Computed values

crystal  case  functional  remark  result
a shorted capacitor of polar (Pca21) HfO2 (001) between Ta-ended TaC(111) electrodes  8 cation planes thick, rock-salt TaC strained to fit the film, abrupt single-domain model, polarization counted from cubic fluorite  LDA on r²SCAN+rVV10 geometries  the same calculation in r2SCAN+rVV10 missed its lab check; includes any change in the interface's bonding  change in electron Schottky barrier height on polarization reversal (P away from minus toward the electrode) -0.78 eV
V diffusion along the Σ7 (21-30)[0001] symmetric tilt grain boundary in hcp Ru  -  r2SCAN  this method missed its lab check  energy change on segregation from the lowest-energy site in bulk Ru (negative if energetically favourable) -0.48 eV
chlorinated monoclinic HfO2(-111), with 9.2 Cl per nm²  ligand transfer Cl* + HBr → Br* + HCl, which hands Br to a top Hf atom (originally bonded to 4 O and 3 Cl), 1.31 nm² cell  r²SCAN+rVV10  includes the strain of a crowded layer  interatomic Br-Hf distance in the activated complex (bond made by the reaction) 2.81 Å; interatomic H-Cl distance in the activated complex (bond made by the reaction) 1.40 Å; hydrogen-bromine distance in the transition-state geometry, for the bond that breaks 1.77 Å; Cl-Hf distance at the transition state, a bond that the reaction breaks, shorter of two 3.25 Å; Cl–Hf distance at the saddle point, longer of two bonds broken by the reaction 3.87 Å; lower bound on the imaginary frequency of the transition state 73 cm⁻¹
amorphous indium gallium zinc oxide with an atomic ratio of In:Ga:Zn = 10:1:1  H atom (neighbours In at 1.87 Å (which has 5 O), In at 2.20 Å (5 O); nearest O at 2.52 and 2.65 Å) at interstitial H (charge -1; as H on metal; nearest metals In at 1.9 Å, In at 2.2 Å, Ga at 2.9 Å, Zn at 2.9 Å and In at 3.1 Å)  r2SCAN  such values missed their lab check, which had only other elements; a learned potential made the glass; usually not the lowest form at this charge  C_Q(²H) 0.030 MHz; quadrupolar asymmetry parameter η$_Q$ 0.78
amorphous In-Ga oxide (In:Ga = 1:5)  Ga atom (bonded to 5 O; 2.59 Å from the defect) at interstitial H (charge +1; as a hydroxyl; nearest metals Ga at 2.5 Å, In at 2.6 Å, Ga at 2.6 Å, In at 2.6 Å and Ga at 2.7 Å)  r2SCAN  such values missed their lab check; a learned potential made the glass  NQCC C_Q for Ga-71 9.3 MHz; quadrupolar asymmetry parameter η$_Q$ 0.86
hydroxylated wurtzite ZnO(0001), with 5.6 bridging OH per nm²  ordered monolayer of the aminosilane C10H17NSi (O-H* + R-SiMe2(NMe2) → O-SiMe2R* + HNMe2, R = phenyl), 2.22 molecules per square nanometre, with 2 in the computational cell  rev-vdW-DF2  the polar slab has an unscreened field  average number of molecule–surface bonds 1 per molecule; average Si–O bond length (molecule–surface) 1.65 Å
otherwise H-covered Ge(001) with a (2×1) reconstruction  reaction GeCl4(g) → GeCl3* + Cl* (dissociative adsorption; GeCl3 goes to the Ge atom and Cl to the Sn atom) at the two atoms of one dimer (bare Ge and bare Sn), surface cell area 2.56 nm²  RPBE//r²SCAN+rVV10  not checked against measurements  ΔE$_{ads}$ before reaction (negative if bound) 0.31 eV; energy of reaction from isolated reactants to product, at the best site identified -1.19 eV
Zr-doped rutile GeO$_2$ (P42/mnm) with 6.25% of the Ge sites substituted (2.2×10²¹ cm⁻³)  periodic neutral impurities, r2SCAN lattice of the undoped host, spin-orbit coupling neglected  r2SCAN  the same calculation in HSE06 missed its lab check  calculated change in the gap between the host-like VBM and CBM on doping 0.339 eV
the reactant complex of the gas-phase protolysis WO2Cl2 + CH3CH2OH → WO2(CH3CH2O)Cl + HCl  singlet  r²SCAN-D4//ωB97X-D3(BJ)  not checked against measurements  H(298 K) − ΣH(free reactants, 298 K) -54.4 kJ/mol
fluorinated ($\bar{1}$11) surface of monoclinic ZrO$_2$ with 18.0 F atoms per nm²  ligand transfer F* + AlCl2(CH3) → Cl* + AlFCl(CH3), which hands Cl to a top Zr atom (originally bonded to 5 F and 3 O), surface unit cell of 1.33 nm²  HSE06-D3(BJ)//r²SCAN+rVV10  not checked against measurements; the starting site has a lower form; the surface is metastable, as it has a lower form  ΔE$_{min}$ of the bound states found relative to the separated reactants -1.89 eV; E(separated products) − E(most strongly bound state found) 2.00 eV
gaseous RuOBr2  name: dibromooxoruthenium  binary-encounter-Bethe (BEB) theory on G0W0 levels//ωB97X-D3(BJ)  not checked against measurements; a ground state's spin is unsure  total electron impact ionisation cross-section at 70 eV 14.9 Å²; total electron impact ionisation cross-section at 100 eV 14.4 Å²; total electron impact ionisation cross-section at 200 eV 11.3 Å²; total electron impact ionisation cross-section at 500 eV 6.66 Å²; total electron impact ionisation cross-section at 1000 eV 4.04 Å²
amorphous indium gallium zinc oxide with an atomic ratio of In:Ga:Zn = 3:2:1  O atom (neighbours In at 2.06 Å (which has 4 O), In at 2.21 Å (5 O), In at 2.21 Å (6 O), In at 2.37 Å (6 O); 2.76 Å from the defect) at an O vacancy (charge +2; the missing O was bonded to 4 In; nearest metals In at 2.2 Å, In at 2.4 Å, In at 2.5 Å, In at 2.5 Å and In at 3.0 Å), convolved with a 1 eV broadening function, energies calibrated on the observed peak of ZnO  r²SCAN with a full core hole  such values missed their lab check; a learned potential made the glass  oxygen K-edge XAS onset (0.25 Mb cross-section threshold) 530.67 eV; O K-edge XAS centroid (528–548 eV) 538.10 eV; O K-edge XAS peak position (1st of 3 peaks) 533.6 eV; energy of the 2nd of 3 maxima in the oxygen K-edge X-ray absorption spectrum 537.7 eV; energy position of peak 3 of 3 in the O K-edge absorption spectrum 545.0 eV
rutile TiO$_2$ with 1 Ti replaced by In and 1 interstitial hydrogen in a supercell of 16 formula units  most stable configuration found, cell and ions fully relaxed, P1 symmetry, ideal rutile axes (a ≤ b)  PBEsol  not checked against measurements; the rutile cell can't hold a distortion that may lower it  unit cell parameter a 4.587 Å; b lattice parameter 4.663 Å; c 2.965 Å; V$_f$.u. 31.70 Å³; maximum lattice angle deviation from 90° 0.6 °
Al- and Ta-codoped o-Hf$_{0.5}$Zr$_{0.5}$O$_2$ (Pca2₁), Al at 6.25% and Ta at 6.25% of the cation sublattice  coherently strained (001) film, 0% biaxial, disorder represented by one Hf$_{14}$Zr$_{14}$Al$_2$Ta$_2$O$_{64}$ quasirandom cell, single ferroelectric domain, 1-axis long, 3-axis parallel to the fluorite-referenced polarization  PBEsol  not checked against measurements  33 component of the piezoelectric stress tensor e -1.55 C/m2; 31 component of the piezoelectric stress tensor e -2.18 C/m2; 32 component of the piezoelectric stress tensor e -1.73 C/m2; 15 component of the piezoelectric stress tensor e -0.38 C/m2; 24 component of the piezoelectric stress tensor e 0.77 C/m2
InGaZnO$_4$ (amorphous, low density, 5.24 g/cm³)  O atom (neighbours Ga at 1.84 Å (which has 4 O), Zn at 1.99 Å (4 O), In at 2.11 Å (5 O), In at 2.61 Å (4 O); 3.28 Å from the defect) at an O vacancy with one H 2.6 Å away (charge -1; as H on metal; the missing O was bonded to 2 In and 2 Zn; the metals nearest to the vacant site are In at 1.6 Å, In at 2.0 Å, Zn at 2.2 Å, Zn at 2.3 Å and Ga at 3.4 Å)  r2SCAN  not checked against measurements; a learned potential made the glass; metals trap two of the electrons, and in HSE06 such forms are almost never as stable as charge +1; without the cell's charged background, about 0.2 eV higher per unit of positive charge; with the core hole its sign may differ  initial-state ΔBE(O 1s) vs. the O mean in the defect-free film -0.35 eV; change in the atom's initial-state O 1s binding energy on introducing the defect -0.44 eV
amorphous Ga-Zn oxide (Ga:Zn = 1:5)  O atom (neighbours Zn at 2.01 Å (which has 4 O), Zn at 2.01 Å (4 O), Zn at 2.02 Å (4 O), Zn at 2.06 Å (4 O)), defect-free, quenched sample 4  r²SCAN ΔSCF  not checked against measurements; a learned potential made the glass  core-electron binding energy shift ΔCEBE of O 1s from the O mean in the defect-free film 0.12 eV